DFT results

Crystal, Space group, System, Theory, Remark, Result
NaTlPtO4, Imma, -, r²SCAN, -, average volume per atom 14.2 Å3/atom
TiPt5Sb, P4/mmm, -, r²SCAN, "metallic, and in good metals electrons carry most of the heat", Pugh's ratio B/G 3.36; longitudinal wave velocity 4.16 km/s; S-wave velocity V_S 1.92 km/s; average elastic wave velocity v_m 2.16 km/s; Θ_D 251 K; κ_min 0.67 W/(m K)
TiTe5, Cm, -, r²SCAN shifted to the HSE06 gap+SOC, -, refractive index in the long-wavelength limit 5.68; electronic contribution to the dielectric constant 32.3; optical constant n at 589 nm 3.48; long-wavelength birefringence 3.357; birefringence at 589 nm 0.302; photon energy at which the direct absorption coefficient reaches 1 μm⁻¹ 0.45 eV
Zr5Sb, Cmmm, 121Sb Mössbauer spectrum, r²SCAN, -, isomer shift (IS) at the Sb site relative to InSb 2.52 mm/s; Sb quadrupole coupling constant 0.46 mm/s; zz component of the Sb electric-field-gradient tensor in its principal axis system -1.04 ×10²¹ V/m²; Sb-site field-gradient asymmetry parameter 0.53